First-principles data

## Al3InN4 in Pm-3m
SCAN results
remark: doubtful
directionally averaged hole effective mass (harmonic mean): 0.415 m₀